{"compound": "coherent Si0.5Ge0.5/Si(001) heterostructure with Si0.5Ge0.5 strained to the substrate", "system": "Ge atom (bonded to 3 Si at 2.37 to 2.41 Å and 1 Ge at 2.44 Å; 3.8 Å from the defect's centre; 4.9 Å into the Si0.5Ge0.5 from the interface) at a Ge vacancy (charge -1; spin moment 1 μB; 2.1 Å into the Si0.5Ge0.5 from the interface) in a stack", "method": "PBEsol ΔSCF on HSE06 geometries", "remark": "atoms' shifts narrowly missed their lab check; one small model of the interface", "Ge 2p chemical shift due to initial-state effects, relative to the same atom in the defect-free system [eV]": -0.23, "final-state relaxation contribution to the Ge 2p BE shift vs. the same atom with no defect [eV]": -0.05}
{"compound": "germanium", "system": "Au_Ge defect, at the measured lattice, charge -1, atom: Ge with 3 Ge at 2.41 to 2.47 Å and 1 Au at 2.45 Å, 2.5 Å from the defect", "method": "r2SCAN ΔSCF", "remark": "such values missed their lab check; the ground state's spin is unsure; one k-point can split like atoms by about 0.3 eV", "initial-state Ge 2p binding-energy shift with respect to the pristine crystal [eV]": -0.26}